First-principles data

Formula	Symmetry	Method	Remark	Result
In1 Ru1 Y1	P21/m, no. 11	DFT (r2SCAN)	-	Y 4d electron count per atom (filled states) 2.0; occupied Y 4d band center relative to the Fermi level -2.16 eV; Ru 4d electron count per atom (filled states) 7.6; occupied Ru 4d band center relative to the Fermi level -1.64 eV; In 5s electron count per atom (filled states) 1.1; occupied In 5s band center relative to the Fermi level -6.18 eV
Y2Ir3ZnGa4	P-4m2	DFT (r2SCAN)	-	Y 4d electron count per atom (filled states) 1.9; occupied Y 4d band center relative to the Fermi level -2.86 eV; Ir 5d electron count per atom (filled states) 8.2; occupied Ir 5d band center relative to the Fermi level -2.75 eV; Zn 3d electron count per atom (filled states) 9.9; occupied Zn 3d band center relative to the Fermi level -7.63 eV
Ir7 Si4 Zr3	C2/m, no. 12	DFT (r2SCAN)	-	maximum ρλ over the transport axes 28.4 ×10⁻¹⁶ Ω m²
Sr2GeBr6	P21/c	r2SCAN+rVV10 shifted to the HSE06 gap	-	direct absorption onset at α = 1 μm⁻¹ 4.19 eV; calculated E_onset − E_g 0.16 eV; direct absorption onset at α = 10 μm⁻¹ 4.33 eV; direct contribution to the absorption coefficient at 589 nm 0.00 per μm; photovoltaic efficiency limit of a 0.5 μm film from direct optical transitions 0.0 %
Li6 O6 Rb1 Ta1	R-3m, no. 166	DFT (r2SCAN)	-	minimum Li–O interatomic distance 1.95 Å; minimum Ta–O interatomic distance 2.02 Å; minimum Rb–Li interatomic distance 2.96 Å
In1 Sb1 Se3	Pnma, no. 62	r2SCAN+rVV10 shifted to the HSE06 gap	-	long-wavelength refractive index 3.30; high-frequency dielectric constant 10.9; refractive index n (λ = 589 nm) 4.14; double refraction at long wavelengths 0.193; birefringence value (Δn) at λ = 589 nm 0.513; direct absorption onset at α = 1 μm⁻¹ 1.79 eV
Cr1 Cu2 Ga1 O4	P-3m1, no. 164	r2SCAN+U	-	Pugh's ratio B/G 2.74; speed of longitudinal sound waves 6.59 km/s; transverse acoustic velocity 3.27 km/s; average speed of sound 3.67 km/s; Θ_D 492 K; minimum lattice thermal conductivity 1.5 W/(m K)
Ag6 Ca1 Y2	P6/mmm, no. 191	DFT (r2SCAN)	metallic, and in good metals electrons carry most of the heat	Pugh's ratio B/G 3.60; speed of longitudinal sound waves 3.54 km/s; transverse acoustic velocity 1.59 km/s; average speed of sound 1.80 km/s; Θ_D 190 K; minimum lattice thermal conductivity 0.47 W/(m K)